First-principles data

HfZrOsIn2 in I4mm by r2SCAN meta-GGA -> V/N 20.8 Å^3/atom
PdSnTe₃ in R3̄m by r²SCAN+rVV10 -> bulk modulus K 43 GPa
CsDyZnSe₃ in Cmcm by r2SCAN meta-GGA -> G 17 GPa, tensile modulus 42 GPa
Hf₂W₃C₅ in P6₃/mmc by r2SCAN meta-GGA -> G 241 GPa, tensile modulus 581 GPa